Relaxed structures from a DFT study of interstitial C near the interface of SiO2 on the polar faces of 4H-SiC (model 3)

They can include metastable forms and reference structures, such as a clean host or a free molecule. Learned potentials proposed many of the starting structures, and made any amorphous part.

A periodic cell (C92H8O62Si119, charge +2), relaxed in r2SCAN:
281
Lattice="11.0972 0 0 -0.4268 11.089 0 -0.2774 0.1456 26.3739" pbc="T T T"
C 8.049 0.796 0.645
C 4.14 4.501 0.582
C 3.291 7.489 0.572
C 0.054 0.059 0.727
C 5.046 1.532 0.674
C 1.974 2.189 0.729
C 10.145 3.017 0.706
C 7.151 3.767 0.655
C 1.17 5.225 0.72
C 6.329 6.712 0.733
C 5.524 9.652 0.651
C 9.316 5.968 0.767
C 0.348 8.177 0.766
C 8.524 8.988 0.793
C 2.431 10.416 0.82
Si 9.787 1.268 1.243
Si 3.732 2.758 1.202
Si 2.882 5.743 1.232
Si 4.206 10.891 1.248
Si 6.755 2.032 1.279
Si 0.741 3.502 1.306
Si 8.863 4.245 1.292
Si 5.866 4.984 1.27
Si -0.089 6.459 1.334
Si 8.048 7.206 1.304
Si 5.029 7.947 1.265
Si 2.044 8.662 1.341
Si 7.19 10.193 1.333
Si 10.244 9.451 1.372
Si 1.639 0.55 1.594
C 3.738 2.764 3.144
C 9.745 1.283 3.182
C 6.742 2.026 3.18
C 0.761 3.503 3.211
C 8.87 4.24 3.198
C 5.877 4.982 3.17
C 2.899 5.732 3.155
C -0.081 6.461 3.229
C 8.039 7.216 3.198
C 5.03 7.946 3.171
C 2.053 8.67 3.238
C 7.184 10.174 3.211
C 4.184 10.897 3.174
C 10.192 9.429 3.26
C 1.629 0.55 3.391
Si 6.316 0.303 3.817
Si 8.453 2.513 3.811
Si 5.451 3.259 3.79
Si 2.473 4.001 3.793
Si 10.579 4.739 3.834
Si 7.592 5.478 3.805
Si 4.602 6.216 3.786
Si 1.625 6.946 3.832
Si 9.745 7.699 3.845
Si 6.755 8.441 3.793
Si 3.76 9.178 3.814
Si 8.897 10.66 3.84
Si 3.359 1.054 3.857
Si 0.325 1.798 3.881
Si 0.78 9.893 3.909
C 6.314 0.297 5.726
C 8.448 2.515 5.724
C 5.453 3.258 5.707
C 2.474 3.995 5.714
C 10.585 4.742 5.745
C 7.591 5.479 5.719
C 4.607 6.22 5.694
C 1.626 6.952 5.742
C 6.771 8.441 5.684
C 3.76 9.18 5.721
C 8.89 10.655 5.746
C 3.341 1.05 5.76
C 0.335 1.792 5.776
C 9.743 7.697 5.752
C 0.772 9.911 5.797
Si 6.735 2.026 6.33
Si 8.874 4.245 6.338
Si 5.878 4.984 6.321
Si 2.903 5.712 6.309
Si 8.032 7.203 6.331
Si 5.075 7.952 6.259
Si 2.051 8.682 6.341
Si 7.18 10.157 6.332
Si 1.624 0.56 6.386
Si 9.727 1.29 6.363
Si 3.755 2.776 6.352
Si 0.768 3.516 6.367
Si -0.08 6.465 6.367
Si 10.157 9.419 6.386
Si 4.184 10.9 6.355
C 5.102 7.96 8.129
C 6.722 2.021 8.228
C 8.875 4.249 8.236
C 5.864 4.986 8.233
C 2.898 5.72 8.238
C 8.038 7.205 8.233
C 7.18 10.149 8.237
C 1.613 0.551 8.301
C 9.726 1.284 8.253
C 3.736 2.776 8.255
C 0.772 3.517 8.276
C -0.075 6.475 8.284
C 2.05 8.682 8.269
C 10.163 9.42 8.295
C 4.165 10.892 8.261
Si 3.403 7.464 8.577
Si 8.016 0.791 8.846
Si 7.158 3.752 8.829
Si 6.338 6.71 8.816
Si 5.471 9.675 8.829
Si 10.991 0.06 8.923
Si 5.006 1.538 8.866
Si 2.042 2.28 8.918
Si 10.148 3.006 8.868
Si 4.155 4.488 8.888
Si 1.188 5.239 8.906
Si 9.308 5.976 8.871
Si 0.337 8.194 8.931
Si 8.455 8.918 8.899
Si 2.461 10.401 8.913
C 3.648 7.531 10.415
C 7.987 0.778 10.729
C 7.135 3.754 10.703
C 6.334 6.697 10.722
C 5.445 9.677 10.742
C 10.962 0.065 10.848
C 4.974 1.523 10.762
C 2.026 2.28 10.845
C 10.119 2.987 10.759
C 4.108 4.49 10.818
C 1.127 5.212 10.835
C 9.305 5.974 10.77
C 8.432 8.905 10.83
C 2.428 10.382 10.841
C 0.278 8.207 10.881
Si 6.702 2.02 11.293
Si 8.854 4.24 11.325
Si 5.855 4.974 11.328
C 2.812 7.283 11.328
Si 9.643 1.292 11.438
Si 0.692 3.469 11.444
Si 8.039 7.156 11.448
Si 5.234 7.983 11.421
Si 7.162 10.162 11.392
Si 4.149 10.89 11.413
Si 1.571 0.567 11.469
Si 3.743 2.746 11.5
Si -0.127 6.466 11.498
Si 10.092 9.459 11.536
Si 2.746 5.434 11.696
Si 1.811 8.851 11.698
C 6.689 1.996 13.102
C 8.88 4.254 13.148
C 5.831 4.982 13.141
C 0.679 3.505 13.33
C 4.979 7.876 13.252
C 7.105 10.111 13.264
C 4.161 10.879 13.292
C 1.567 0.582 13.355
C 9.578 1.297 13.36
C -0.093 6.485 13.41
C 7.996 7.109 13.373
C 3.763 2.763 13.493
C 10.111 9.464 13.502
C 2.823 5.617 13.582
C 2.012 8.749 13.56
Si 6.295 0.338 13.792
Si 0.194 1.785 13.88
Si 8.255 2.651 13.878
Si 5.625 3.291 13.921
Si 10.481 4.752 13.927
Si 7.512 5.258 13.909
Si 4.62 6.12 13.91
Si 6.72 8.358 13.87
Si 3.323 1.007 13.962
Si 9.678 7.685 14.047
Si 3.824 9.176 14.004
Si 8.736 10.667 14.023
Si 1.59 6.982 14.132
Si 2.344 3.852 14.153
Si 0.728 10.022 14.168
C 7.14 3.723 15.129
O 6.413 0.558 15.401
O 0.032 1.826 15.487
O 10.194 4.839 15.548
O 4.889 5.973 15.504
H 9.66 7.652 15.527
O 6.669 8.259 15.483
O 3.362 0.807 15.577
O 4.205 9.126 15.615
O 8.415 10.68 15.646
O 1.695 7.186 15.749
O 1.985 3.571 15.756
O 0.916 10.261 15.795
H 7.147 3.715 16.214
Si 5.528 8.749 16.535
Si 7.077 11.121 16.483
Si 0.918 2.598 16.596
Si 2.349 0.155 16.666
Si 4.723 6.047 17.114
Si 10.47 4.867 17.152
Si 1.844 6.711 17.304
O 6.272 9.963 17.298
O 1.636 1.417 17.407
O 7.886 1.227 17.467
O -0.13 3.374 17.542
O 3.183 5.851 17.481
O 5.199 7.541 17.545
O 0.619 5.759 17.566
O 5.532 4.861 17.815
O 2.711 10.508 17.84
O 9.291 5.541 18.023
O 1.817 7.812 18.472
Si 7.606 1.673 18.982
O 7.053 3.189 19.032
Si 5.731 4.097 19.234
O 10.49 7.656 19.436
Si 9.604 6.282 19.47
Si 2.583 10.52 19.464
O 4.472 3.159 19.621
O 6.535 0.678 19.695
O 9.01 1.601 19.777
Si 0.889 8.214 19.761
O 3.84 9.607 19.928
O 1.154 9.822 19.858
O 8.158 6.678 20.037
O 3.072 0.932 20.075
O 10.412 5.163 20.337
O 5.965 5.215 20.37
O 5.866 7.865 20.53
Si 3.857 2.176 20.771
Si 6.756 6.551 20.821
Si 4.773 8.932 21.066
O 1.323 7.618 21.208
Si 6.29 0.597 21.313
Si 9.069 1.687 21.387
O 5.042 1.549 21.681
O 2.929 3.052 21.752
O 9.415 3.188 21.828
Si 10.359 4.492 21.811
O 5.581 10.158 21.77
O 10.154 0.661 21.989
O 7.624 1.222 21.984
O 2.796 5.701 22.091
O 3.793 8.138 22.062
Si 2.456 7.272 22.314
O 0.697 4.141 22.435
O 7.097 6.389 22.397
Si 2.299 4.254 22.619
O 9.651 5.58 22.752
O 8.756 9.638 23.236
Si 8.272 6.004 23.429
Si 9.524 11.055 23.425
O 2.01 7.589 23.877
O -0.104 11.012 24.096
O 2.717 4.191 24.202
O 8.687 7.282 24.31
Si 8.077 8.745 24.402
O 9.057 0.833 24.451
O 7.807 4.911 24.498
O 6.47 8.621 24.508
O 7.159 2.433 24.641
O 5.301 4.143 24.588
O 5.977 11.11 24.645
O 4.098 6.414 24.744
O 3.971 9.118 24.673
Si 3.183 7.736 25.036
Si 3.935 4.829 25.081
Si 7.614 0.995 25.16
Si 6.779 3.881 25.171
Si 5.401 9.68 25.163
Si 0.842 0.396 25.537
O 1.38 1.971 25.686
O 8.561 9.449 25.772
O 1.764 10.552 25.772
H 4.778 1.662 25.948
H 9.9 3.188 25.981
H 0.839 5.362 25.994
H 6.068 6.857 26.011
H 0.07 8.332 26.041
H 9.077 6.123 26.051

A periodic cell (C92H8O62Si119, charge +4), relaxed in r2SCAN:
281
Lattice="11.0972 0 0 -0.4268 11.089 0 -0.2774 0.1456 26.3739" pbc="T T T"
C 8.032 0.786 0.645
C 7.142 3.765 0.647
C 4.132 4.508 0.575
C 3.28 7.505 0.562
C 0.031 0.043 0.72
C 5.039 1.534 0.661
C 1.986 2.138 0.68
C 10.137 3.002 0.699
C 1.169 5.208 0.709
C 6.314 6.712 0.729
C 5.515 9.651 0.65
C 9.303 5.963 0.762
C 0.334 8.171 0.753
C 8.507 8.977 0.776
C 2.432 10.447 0.775
Si 3.739 2.776 1.206
Si 2.874 5.751 1.242
Si 9.746 1.262 1.258
Si 6.746 2.037 1.28
Si 0.701 3.512 1.327
Si 8.84 4.247 1.296
Si 5.856 4.987 1.274
Si -0.113 6.453 1.342
Si 8.022 7.204 1.313
Si 5.016 7.952 1.274
Si 7.17 10.191 1.345
Si 4.215 10.899 1.262
Si 2.014 8.648 1.355
Si 10.209 9.435 1.385
Si 1.572 0.534 1.62
C 3.725 2.759 3.131
C 9.732 1.272 3.181
C 6.731 2.02 3.175
C 0.756 3.488 3.2
C 8.861 4.233 3.192
C 5.866 4.979 3.168
C 2.889 5.734 3.153
C -0.091 6.458 3.224
C 8.02 7.214 3.203
C 5.015 7.943 3.173
C 2.041 8.679 3.231
C 7.171 10.16 3.22
C 4.173 10.892 3.175
C 10.177 9.424 3.259
C 1.615 0.541 3.394
Si 6.305 0.299 3.83
Si 8.436 2.509 3.822
Si 5.444 3.257 3.797
Si 2.468 4.002 3.8
Si 10.56 4.739 3.84
Si 7.577 5.475 3.818
Si 4.595 6.218 3.801
Si 1.612 6.945 3.845
Si 6.726 8.432 3.828
Si 3.751 9.173 3.836
Si 3.351 1.05 3.864
Si 0.302 1.792 3.896
Si 9.72 7.695 3.86
Si 0.759 9.883 3.936
Si 8.874 10.65 3.863
C 6.304 0.291 5.726
C 8.44 2.51 5.721
C 5.446 3.253 5.699
C 2.467 3.991 5.702
C 10.578 4.737 5.733
C 7.584 5.473 5.717
C 4.601 6.214 5.698
C 1.616 6.953 5.741
C 6.728 8.426 5.726
C 3.744 9.172 5.734
C 3.331 1.043 5.753
C 0.322 1.786 5.773
C 9.72 7.696 5.752
C 0.759 9.902 5.805
C 8.872 10.645 5.757
Si 6.727 2.018 6.338
Si 8.867 4.24 6.344
Si 5.874 4.977 6.331
Si 2.905 5.71 6.312
Si 5.022 7.934 6.34
Si 1.615 0.553 6.396
Si 9.714 1.282 6.378
Si 3.75 2.767 6.352
Si 0.765 3.511 6.359
Si -0.098 6.467 6.361
Si 8.01 7.198 6.357
Si 2.045 8.677 6.384
Si 10.146 9.412 6.414
Si 7.158 10.147 6.363
Si 4.177 10.893 6.368
C 6.724 2.016 8.224
C 3.742 2.764 8.242
C 8.876 4.246 8.231
C 5.872 4.977 8.227
C 2.918 5.693 8.205
C 8.012 7.202 8.248
C 5.015 7.925 8.242
C 1.606 0.557 8.294
C 9.72 1.283 8.258
C 0.772 3.513 8.261
C -0.106 6.472 8.261
C 2.041 8.692 8.283
C 10.154 9.41 8.307
C 7.155 10.137 8.256
C 4.165 10.889 8.256
Si 7.165 3.744 8.831
Si 1.185 5.257 8.8
Si 3.297 7.436 8.804
Si 10.988 0.054 8.931
Si 8.009 0.78 8.86
Si 5.013 1.528 8.868
Si 2.05 2.281 8.907
Si 10.153 3.009 8.867
Si 4.175 4.468 8.872
Si 9.29 5.977 8.87
Si 6.31 6.703 8.854
Si 8.445 8.916 8.921
Si 5.44 9.652 8.875
Si 2.461 10.412 8.906
Si 0.353 8.174 8.962
C 1.923 6.644 10.288
C 7.997 0.771 10.734
C 7.177 3.747 10.698
C 6.294 6.699 10.741
C 10.97 0.087 10.845
C 5.001 1.517 10.755
C 2.057 2.308 10.825
C 10.178 3.034 10.752
C 4.18 4.449 10.788
C 1.29 5.381 10.809
C 9.304 5.992 10.767
C 3.159 7.313 10.835
C 8.428 8.913 10.839
C 5.398 9.617 10.767
C 2.445 10.42 10.809
C 0.276 8.268 10.9
Si 6.724 2.018 11.299
Si 8.88 4.253 11.33
Si 5.906 4.964 11.331
Si 9.661 1.308 11.442
Si 5.054 7.901 11.429
Si 7.133 10.14 11.403
Si 4.162 10.887 11.412
Si 1.584 0.574 11.46
Si 3.781 2.739 11.497
Si 0.756 3.478 11.458
Si -0.188 6.568 11.535
Si 8.004 7.177 11.46
Si 1.957 8.793 11.564
Si 10.091 9.49 11.554
Si 3.02 5.55 11.688
C 6.711 2.006 13.104
C 8.902 4.264 13.145
C 5.855 4.99 13.142
C 1.594 0.601 13.334
C 0.718 3.545 13.307
C 5.001 7.88 13.275
C 7.122 10.123 13.27
C 4.179 10.889 13.285
C 9.604 1.316 13.356
C -0.07 6.498 13.408
C 8.013 7.122 13.38
C 2.068 8.733 13.449
C 3.792 2.778 13.471
C 2.879 5.665 13.537
C 10.129 9.482 13.506
Si 6.311 0.347 13.797
Si 0.225 1.801 13.866
Si 8.277 2.662 13.882
Si 5.653 3.3 13.925
Si 10.496 4.765 13.924
Si 7.536 5.269 13.916
Si 4.67 6.144 13.939
Si 6.731 8.374 13.873
Si 3.352 1.022 13.952
Si 3.846 9.18 13.997
Si 8.754 10.684 14.03
Si 2.39 3.884 14.12
Si 1.637 7.015 14.088
Si 9.691 7.708 14.056
Si 0.777 10.017 14.109
C 7.165 3.734 15.131
O 6.424 0.576 15.402
O 0.068 1.886 15.465
O 10.195 4.831 15.534
O 4.916 5.947 15.523
H 9.694 7.652 15.533
O 6.673 8.268 15.486
O 3.402 0.839 15.564
O 4.21 9.151 15.61
O 8.428 10.705 15.647
O 2.035 3.612 15.719
O 1.761 7.228 15.698
O 0.998 10.247 15.734
H 7.173 3.727 16.217
Si 5.53 8.766 16.536
Si 7.085 11.137 16.487
Si 2.389 0.16 16.639
Si 0.977 2.634 16.575
Si 10.488 4.886 17.138
Si 4.724 6.056 17.131
Si 1.861 6.755 17.263
O 6.279 9.977 17.297
O 1.668 1.426 17.366
O 7.891 1.245 17.468
O -0.044 3.421 17.538
O 0.593 5.853 17.486
O 3.175 5.862 17.465
O 5.188 7.558 17.542
O 5.529 4.882 17.848
O 2.729 10.519 17.831
O 9.302 5.52 18.027
O 1.83 7.846 18.44
Si 7.606 1.684 18.983
O 7.05 3.196 19.048
Si 5.732 4.106 19.257
O 10.501 7.653 19.423
Si 9.611 6.281 19.462
Si 2.587 10.528 19.454
O 4.47 3.172 19.643
O 6.547 0.679 19.7
Si 0.896 8.226 19.731
O 9.013 1.617 19.78
O 1.156 9.833 19.847
O 3.838 9.61 19.933
O 8.167 6.678 20.036
O 3.077 0.936 20.077
O 10.418 5.17 20.344
O 5.975 5.213 20.404
O 5.87 7.869 20.523
Si 3.863 2.173 20.778
Si 6.764 6.56 20.816
Si 4.778 8.935 21.059
O 1.342 7.617 21.177
Si 6.295 0.594 21.313
Si 9.066 1.7 21.384
O 5.051 1.547 21.69
O 2.935 3.036 21.779
O 9.409 3.195 21.848
Si 10.36 4.496 21.81
O 5.585 10.156 21.779
O 10.16 0.675 21.993
O 7.635 1.207 22
O 2.804 5.697 22.099
O 3.808 8.136 22.073
Si 2.464 7.272 22.283
O 0.695 4.136 22.443
O 7.111 6.425 22.402
Si 2.294 4.25 22.609
O 9.665 5.581 22.771
O 8.726 9.634 23.231
Si 8.279 6.011 23.42
Si 9.5 11.046 23.4
O 2.009 7.587 23.861
O -0.122 10.969 24.094
O 2.697 4.197 24.212
O 8.687 7.28 24.332
Si 8.058 8.733 24.392
O 9.073 0.815 24.476
O 7.798 4.926 24.501
O 6.451 8.613 24.522
O 7.177 2.436 24.644
O 5.29 4.126 24.59
O 5.971 11.113 24.647
O 3.946 9.139 24.685
O 4.11 6.419 24.756
Si 3.18 7.735 25.003
Si 7.614 0.993 25.147
Si 3.928 4.831 25.06
Si 5.389 9.685 25.15
Si 6.777 3.885 25.151
Si 0.776 0.37 25.527
O 1.416 1.939 25.707
O 8.543 9.442 25.772
O 1.792 10.642 25.785
H 4.774 1.661 25.936
H 9.886 3.175 25.973
H 0.837 5.343 25.984
H 9.052 6.129 26.046
H 6.055 6.859 26.007
H 0.047 8.322 26.028

A periodic cell (C92H8O62Si119, charge +4), relaxed in r2SCAN:
281
Lattice="11.0972 0 0 -0.4268 11.089 0 -0.2774 0.1456 26.3739" pbc="T T T"
C 8.028 0.789 0.646
C 4.128 4.511 0.578
C 3.276 7.507 0.562
C 5.51 9.653 0.65
C 0.028 0.046 0.719
C 5.034 1.539 0.663
C 1.983 2.141 0.679
C 10.135 3.005 0.7
C 7.138 3.768 0.65
C 1.166 5.209 0.71
C 6.309 6.713 0.729
C 0.33 8.172 0.75
C 9.299 5.966 0.761
C 8.502 8.978 0.774
C 2.429 10.449 0.773
Si 3.735 2.781 1.21
Si 2.87 5.753 1.245
Si 9.742 1.266 1.259
Si 6.742 2.041 1.283
Si 0.698 3.515 1.33
Si 8.836 4.25 1.298
Si 5.852 4.99 1.278
Si -0.117 6.455 1.341
Si 8.017 7.205 1.313
Si 5.012 7.953 1.273
Si 7.165 10.193 1.343
Si 4.21 10.903 1.261
Si 2.009 8.651 1.353
Si 10.204 9.437 1.381
Si 1.568 0.539 1.619
C 3.72 2.764 3.136
C 9.729 1.274 3.181
C 6.727 2.023 3.178
C 0.753 3.491 3.203
C 8.858 4.235 3.193
C 5.86 4.982 3.173
C 2.885 5.736 3.155
C -0.095 6.459 3.223
C 8.016 7.214 3.203
C 5.012 7.943 3.172
C 2.038 8.681 3.228
C 7.167 10.162 3.218
C 4.17 10.897 3.172
C 10.172 9.425 3.255
C 1.612 0.546 3.392
Si 6.302 0.302 3.83
Si 8.432 2.511 3.824
Si 5.439 3.26 3.802
Si 2.463 4.008 3.812
Si 10.557 4.739 3.843
Si 7.572 5.476 3.821
Si 4.587 6.22 3.81
Si 1.609 6.946 3.846
Si 6.722 8.433 3.828
Si 3.751 9.177 3.828
Si 3.348 1.054 3.865
Si 0.298 1.797 3.9
Si 9.716 7.695 3.858
Si 0.755 9.888 3.926
Si 8.87 10.653 3.857
C 6.304 0.293 5.727
C 8.438 2.509 5.722
C 5.441 3.255 5.705
C 2.461 4 5.717
C 10.573 4.734 5.733
C 7.578 5.473 5.72
C 4.587 6.217 5.71
C 1.611 6.956 5.74
C 9.717 7.694 5.75
C 6.725 8.427 5.726
C 3.748 9.18 5.722
C 3.329 1.048 5.754
C 0.32 1.79 5.776
C 0.755 9.909 5.792
C 8.869 10.646 5.75
Si 6.725 2.02 6.341
Si 8.863 4.238 6.348
Si 5.866 4.982 6.338
Si 2.89 5.717 6.349
Si 5.018 7.938 6.34
Si 2.05 8.686 6.349
Si 1.613 0.558 6.394
Si 9.713 1.282 6.378
Si 3.743 2.774 6.36
Si 0.759 3.516 6.383
Si -0.099 6.458 6.361
Si 8.006 7.197 6.357
Si 10.142 9.415 6.391
Si 7.158 10.146 6.362
Si 4.176 10.899 6.366
C 6.723 2.017 8.227
C 3.732 2.773 8.248
C 8.871 4.241 8.233
C 5.862 4.984 8.231
C 8.007 7.2 8.25
C 5.011 7.939 8.241
C 2.051 8.721 8.233
C 1.605 0.562 8.294
C 9.719 1.273 8.256
C 0.761 3.522 8.274
C 2.886 5.715 8.253
C -0.108 6.46 8.257
C 10.153 9.414 8.292
C 7.162 10.134 8.257
C 4.169 10.898 8.258
Si 7.155 3.749 8.833
Si 3.297 7.438 8.807
Si 0.352 8.168 8.835
Si 10.994 0.053 8.922
Si 8.009 0.779 8.862
Si 5.008 1.543 8.869
Si 2.037 2.291 8.92
Si 10.148 2.997 8.874
Si 4.156 4.485 8.879
Si 1.181 5.258 8.924
Si 9.285 5.969 8.869
Si 6.298 6.71 8.859
Si 8.452 8.908 8.914
Si 5.446 9.661 8.871
Si 2.466 10.427 8.898
C 1.702 7.391 10.317
C 7.994 0.757 10.738
C 7.149 3.755 10.699
C 6.268 6.724 10.747
C 4.996 1.546 10.758
C 2.041 2.285 10.835
C 10.132 2.967 10.759
C 4.137 4.489 10.783
C 1.143 5.173 10.84
C 9.288 5.972 10.763
C 3.122 7.463 10.828
C 0.49 8.138 10.844
C 8.493 8.886 10.841
C 5.429 9.646 10.765
C 2.467 10.452 10.814
C -0.526 11.134 10.843
Si 6.72 2.023 11.301
Si 8.86 4.221 11.328
Si 5.865 4.981 11.329
Si 9.65 1.276 11.45
Si 5.037 7.953 11.432
Si 7.164 10.132 11.406
Si 4.193 10.923 11.417
Si 1.599 0.585 11.469
Si 3.754 2.769 11.495
Si 0.71 3.456 11.451
Si -0.147 6.363 11.52
Si 8.003 7.155 11.461
Si 2.836 5.581 11.551
Si 10.134 9.48 11.58
Si 2.094 8.902 11.688
C 6.709 1.997 13.107
C 8.894 4.249 13.145
C 5.846 4.986 13.138
C 1.597 0.589 13.346
C 0.693 3.506 13.321
C 4.995 7.882 13.277
C 7.132 10.102 13.271
C 4.188 10.888 13.294
C 9.603 1.29 13.368
C -0.076 6.488 13.399
C 8.013 7.106 13.375
C 3.783 2.782 13.468
C 2.852 5.671 13.459
C 2.077 8.745 13.518
C 10.157 9.453 13.501
Si 6.325 0.337 13.802
Si 0.222 1.79 13.887
Si 8.272 2.65 13.889
Si 5.642 3.298 13.919
Si 10.491 4.74 13.928
Si 7.525 5.257 13.911
Si 4.628 6.13 13.9
Si 6.731 8.35 13.872
Si 3.355 1.028 13.957
Si 9.693 7.677 14.048
Si 3.871 9.184 14.033
Si 8.76 10.662 14.031
Si 2.369 3.892 14.09
Si 1.637 6.986 14.083
Si 0.784 10.024 14.147
C 7.154 3.727 15.131
O 6.457 0.545 15.408
O 0.074 1.856 15.49
O 10.179 4.835 15.535
O 4.842 5.941 15.496
H 9.692 7.65 15.526
O 6.682 8.237 15.484
O 3.411 0.833 15.567
O 4.234 9.153 15.639
O 2.025 3.631 15.703
O 1.766 7.195 15.693
O 8.455 10.657 15.65
O 0.987 10.264 15.767
H 7.158 3.723 16.217
Si 5.555 8.736 16.549
Si 7.116 11.1 16.494
Si 0.984 2.647 16.573
Si 2.396 0.18 16.656
Si 10.477 4.889 17.139
Si 4.702 6.029 17.11
Si 1.854 6.748 17.267
O 6.315 9.941 17.309
O 1.699 1.461 17.378
O 7.923 1.211 17.471
O -0.044 3.429 17.534
O 0.573 5.866 17.492
O 3.162 5.853 17.493
O 5.202 7.518 17.537
O 5.512 4.842 17.804
O 2.734 10.531 17.842
O 9.29 5.517 18.032
O 1.824 7.855 18.43
Si 7.616 1.672 18.975
O 7.047 3.179 19.014
Si 5.73 4.09 19.224
O 10.5 7.656 19.422
Si 9.61 6.285 19.462
Si 2.586 10.529 19.465
O 4.471 3.162 19.636
O 6.556 0.67 19.698
Si 0.896 8.227 19.728
O 9.018 1.623 19.782
O 3.837 9.608 19.938
O 1.154 9.834 19.851
O 8.17 6.69 20.038
O 3.074 0.934 20.093
O 10.416 5.173 20.346
O 5.979 5.213 20.356
O 5.866 7.864 20.525
Si 3.867 2.173 20.78
Si 6.761 6.552 20.802
Si 4.779 8.933 21.063
O 1.347 7.615 21.171
Si 6.301 0.591 21.311
Si 9.068 1.703 21.385
O 5.058 1.547 21.687
O 2.945 3.04 21.782
Si 10.361 4.498 21.811
O 5.589 10.154 21.78
O 9.409 3.198 21.85
O 10.162 0.679 21.996
O 7.638 1.207 21.999
O 2.806 5.699 22.101
O 3.808 8.138 22.079
Si 2.464 7.272 22.283
O 0.697 4.137 22.44
O 7.099 6.391 22.389
Si 2.296 4.252 22.61
O 9.664 5.58 22.775
O 8.719 9.639 23.229
Si 8.271 6.004 23.413
Si 9.496 11.048 23.401
O 2.004 7.587 23.86
O -0.126 10.969 24.095
O 2.693 4.2 24.215
O 8.671 7.28 24.317
Si 8.049 8.735 24.386
O 9.068 0.817 24.477
O 7.795 4.926 24.504
O 6.442 8.617 24.518
O 7.172 2.439 24.646
O 5.286 4.128 24.593
O 5.965 11.116 24.649
O 3.938 9.143 24.686
O 4.106 6.422 24.757
Si 3.175 7.736 25.003
Si 7.61 0.995 25.147
Si 3.924 4.833 25.063
Si 5.382 9.688 25.149
Si 6.773 3.887 25.154
Si 0.773 0.373 25.526
O 1.414 1.942 25.707
O 8.538 9.438 25.769
O 1.789 10.647 25.784
H 4.769 1.669 25.937
H 9.884 3.181 25.975
H 0.834 5.345 25.985
H 9.045 6.132 26.045
H 6.051 6.858 26.007
H 0.042 8.323 26.025
